vdW-DF-C09 predicts that PbSnHg2P4 (space group I-4) has an enthalpy of formation of 0.05 eV/atom.

PET-MAD-S 1.6 (machine-learned potential) predicts that In3Al2SbSe6 (space group C2/m) has an enthalpy of formation of -0.57 eV/atom.

PET-OMat-S (machine-learned potential) gives HfBa2S4 (space group I4/mmm) an enthalpy of formation of -1.93 eV/atom.

DFT-HSE06 predicts that NbTiZr2N4 (space group I4/mmm) (remark: doubtful: it includes the strain energy of another functional's geometry) has an enthalpy of formation of -1.60 eV/atom.

r²SCAN-L predicts that SnZrBr8 (space group P2) (remark: doubtful: it includes the strain energy of another functional's geometry) has an enthalpy of formation of -1.25 eV/atom.

DFT-r2SCAN gives Pb2CaTe3 (space group Immm) an enthalpy of formation of -0.97 eV/atom.

PBEsol+D3(BJ) gives AuKP2 (space group Cm) an enthalpy of formation of -0.22 eV/atom.

DFT (LDA) gives NiLa2N2 (space group I4/mmm) an enthalpy of formation of -1.34 eV/atom.

SOGGA predicts that FeW3 (space group R-3m) has an enthalpy of formation of 0.17 eV/atom.

PET-OMat-S (machine-learned potential) gives Tl2AgIrCl6 (space group P-3m1) an enthalpy of formation of -0.88 eV/atom.

WC gives CdCa2Te2S (space group Immm) an enthalpy of formation of -1.35 eV/atom.

DFT-PBEsol predicts that SnPbBa2O6 (space group C2/m) has an enthalpy of formation of -2.04 eV/atom.

DFT-r2SCAN gives YOH (space group R-3m) an enthalpy of formation of -2.50 eV/atom.

rVV10 gives NiYNS (space group R-3m) an enthalpy of formation of -0.80 eV/atom.

DFT-HSE06 gives Au5V (space group P4/mmm) (remark: not the ground state; doubtful) an enthalpy of formation of 0.03 eV/atom.

DFT-PBEsol predicts that PtBa (space group P6_3/mmc) has an enthalpy of formation of -0.75 eV/atom.